Simulation summary

DD-RSH-CAM gives the point defect B_F in trigonal YOF a distance from the B atom to its nearest neighbour, Y (charge -4) of 2.23 Å and a displacement of the B atom from the lattice site (charge -4) of 0.01 Å.